Calculated properties

| formula | system | functional | mean length of its O-Al bonds to the surface (before the kick) [Å] | O-H bond length within the group (before the kick) [Å] | total Bader charge of the group before recoil [e] | Bader partial charge on the recoil oxygen atom before it is kicked [e] | average net atomic charge (Bader) per Al atom bonded to it before the recoil is applied [e] |
|---|---|---|---|---|---|---|---|
| hydroxylated α-Al2O3(0001), with 15.3 bridging OH per nm² | recoil ejection of OH from the surface, OH recoiling as a unit along the outward normal, bound to the surface by 2 O–Al bonds, its O initially 0.86 Å below the uppermost atom, 1.37 nm² supercell at 0 K | r²SCAN | 1.86 | 0.97 | -0.85 | -1.52 | 2.50 |